Calculated properties

Crystal & Symmetry & System & Method & Remark & Result \\
\hline
Si2H6 adsorbed on (111)-oriented, Ni/Si-terminated NiSi after prior adsorption of 1.7 CH2CHCH2 per nm² & - & simulation cell of 1.16 nm² in the surface plane & r2SCAN+rVV10//rev-vdW-DF2 & the same calculation in rev-vdW-DF2 missed its lab check on clean surfaces; an adsorbed state may be short-lived; it may split as it lands & adsorption energy ΔE_ads (exothermic negative) -0.47 eV \\
amorphous SiO2 surface with 4.1 OH groups per nm² & - & band of the bend of OH bonded to Si (mixed with the motion of the slab's own bonds; the 3rd highest in wavenumber of 3 such; one mode per cell) at the reacting site before the step O-H* + SiMe3(OEt) → O-SiMe2(OEt)* + CH4, lateral cell size 1.5 nm² & r2SCAN+rVV10 & such values missed their lab check in r2SCAN+rVV10; one small patch, and a learned potential made the glass; less sure, as it couples to atoms that were held & harmonic frequency 832 cm-1 \\
gas-phase dissociative electron attachment e⁻ + Co(NH2)(chd) → Co(chd) + NH2⁻ & - & chd: 1,3-cyclohexadiene & CCSD(T)//ωB97X-D3(BJ) & not checked against measurements; a ground state's spin is unsure; spin-contaminated & 0 K thermochemical threshold energy 2.89 eV \\
reaction Ni(EtCp)2* → Ni(cyclo[C(CHCH3)CHCHCHCH])(EtCp)* + H* on Al-terminated Ni2Al3(10-11) & - & - & optB88-vdW//rev-vdW-DF2 & the same calculation in rev-vdW-DF2 missed its lab check & ETS − EIS, with the adsorbed reactant as initial state 1.08 eV; apparent activation barrier, referenced to the gas-phase reactant -1.11 eV \\
amorphous In-Ga-Zn oxide (In:Ga:Zn = 1:1:2) & - & O atom (bonded to 4 Zn; 3.96 Å from the defect) at interstitial H (charge -1; as a hydroxyl; nearest metals Zn at 2.4 Å, Zn at 2.5 Å, Zn at 2.5 Å, Ga at 2.5 Å and Zn at 2.9 Å) & r²SCAN & not checked against measurements; a learned potential made the glass; it may ionize in a larger cell; metals trap two of the electrons, and in HSE06 such forms are almost never as stable as charge +1; without the cell's charged background, about 0.2 eV higher per unit of positive charge; with the core hole its sign may differ & initial-state oxygen 1s core-electron binding energy minus its mean value in the film without defects -0.03 eV; O 1s binding energy shift in the initial-state approximation, relative to the same atom without the defect 0.20 eV \\
zincblende gallium arsenide & No. 216 & As_Ga-Be_Ga, charge 0, Cs symmetry, local vibrational mode: the 2nd highest of 3 & RPBE at r2SCAN's lattice & - & harmonic mode frequency ω (64-site supercell, Brillouin zone sampled at one point) 521 cm-1 \\
rutile titanium dioxide & - & Ni_Ti defect, charge +1, spin 1/2, about C1 symmetry, nucleus: Ti with 6 O at 1.80 to 2.19 Å, 2.19 Å from the atom with the most spin & r2SCAN on HSE06 geometries & this charge is never the stable one; the ground state is unsure & Voronoi spin population of the atom -0.016 electrons \\
uncovered (111) face of platinum & - & O atom (in C3NiO3; bonded to C; O-C 1.13 Å) of the adsorbed product of the step Ni(CO)4 → Ni(CO)3* + CO*, θ = 0.94 nm⁻² & r2SCAN ΔSCF on r2SCAN+rVV10 geometries & its lab check passed, but had no case like this; the program warned about the relaxation's electronic state; the product may have lower forms; a charge-transfer final state, so the main line may lie higher & EB(O 1s) (EF = 0, calibrated to one experimental line) 532.70 eV \\
transition state of the gas-phase ligand exchange Cu(dmap)2 + Al(CH3)3 → Cu(dmap)(CH3) + Al(dmap)(CH3)2 & - & doublet path; dmap: 1-dimethylamino-2-propoxide & ωB97X-D3(BJ) & - & absolute value of the imaginary frequency 120 cm-1; d(Cu–Al) of the additional bond between the reactants 2.45 Å; Mayer bond order of the additional Cu–Al bond between the two reactants 0.21; d(Cu–C) of the additional bond between the reactants 2.60 Å; Mayer bond order of the additional Cu–C bond between the two reactants 0.18; Hirshfeld charge of the first reactant fragment 0.26 e \\
reactant complex (RC) for Ga(CH3)3 + HN(CH3)2 → Ga(N(CH3)2)(CH3)2 + CH4 (protolysis, gas phase) & - & total electron spin 0 & ωB97X-D3(BJ) & - & Ga–C distance (bond broken in the reaction) 2.00 Å; Mayer bond index of the Ga-C bond that the reaction cleaves 1.01; H–N distance (bond broken in the reaction) 1.02 Å; Mayer bond index of the H-N bond that the reaction cleaves 0.95; distance between the Ga and N atoms that become bonded in the reaction 2.16 Å; MBO of the Ga–N bond that forms in the reaction 0.36 \\
Ti3SiC2 & P63/mmc & Na on Ti's site, the lowest of the inequivalent sites & RPBE on r2SCAN geometries & not checked against measurements & solution energy of Na relative to bulk Na and bulk Ti 4.48 eV \\
NiAl3 & Pnma & cementite-type structure, axes c < a < b, in shear on (110) along [001], other stresses relaxed & r²SCAN & this method missed its lab check; the crystal gives way abruptly & theoretical shear strength at the first true-stress peak 8.27 GPa \\